cubic ScRu2Bi in Fm-3m | PBEsol | softest optical mode frequency at q = 0 (negative if unstable) 163.7 cm-1
orthorhombic La4Ir3Ga in Pmm2, Co_Ir (site 2 of 3), 1 in 12 | PBEsol | density of states within about 0.4 eV of the Fermi energy 0.666 states/eV per atom
orthorhombic CaAg2Sn (100) surface in Pmmn, 12.2 Å film | v2-sregTM | work function Φ 3.79 eV
trigonal LaNiO6I (11-20) surface in P312, 10.4 Å film | HSE06 | largest local magnetic moment (spin contribution) 0.956 μ_B
orthorhombic Y2Ni4ZnGe3 in C222, Al_Ni (site 2 of 3), 1 in 12 | r2SCAN+rVV10 | density of states within about 0.4 eV of the Fermi energy 0.541 states/eV per atom
Zr2Pd4ZnAl in P-3m1, (10-10) surface, 11.1 Å film | LDA | work function Φ 4.16 eV
trigonal CoNiCuAl2 (11-20) surface in P3m1, 7.8 Å film | mBEEF | density of states within about 0.2 eV of the Fermi energy 0.652 states/eV per atom
orthorhombic Na2Pd3O4 in Immm, V_Na[0], 36-atom cell | WC (remark: doubtful) | total magnetic moment per cell 0.244 μ_B | largest local magnetic moment (spin contribution) 0.028 μ_B
triclinic ordered Sn0.375Ge0.625Se0.125Te0.875 in P1, Sb_Te (site 2 of 7), 1 in 14 | PBEsol (remark: doubtful) | energy of substitution 0.47 eV
rhombohedral MgTiN2 (11-20) surface in R-3m, 10.5 Å film | HSE06 | computed smallest direct gap 1.634 eV
rhombohedral SrNi12B6 in R-3m, Au_Ni (3-fold site), 8.33% Au | LDA | density of states within about 0.4 eV of the Fermi energy 0.483 states/eV per atom
hcp Ag in P63/mmc, Hf_Ag, 1 in 36 | HSE06 | density of states within about 0.4 eV of the Fermi energy 0.268 states/eV per atom